CuAl2-type TiN2; r²SCAN; computed bandgap energy 0.0 eV
CsTlF3 [Fm-3m]; r2SCAN+rVV10; computed bandgap energy 2.4 eV
RuPo2 [Pnnm]; r²SCAN; computed bandgap energy 0.0 eV
2H-MoS2 [P6_3/mmc]; HSE06; computed bandgap energy 1.5 eV
zincblende AlSb; HSE06 with spin-orbit coupling; computed bandgap energy 1.6 eV [experiment: band gap 1.6 eV (sphalerite, 298 K)]
IrSnAs [Pmn2_1]; HSE06; computed bandgap energy 0.2 eV
TlAlO2 [Pnma]; HSE06; computed bandgap energy 3.6 eV
Li8TeO6 [R-3]; HSE06; computed bandgap energy 3.6 eV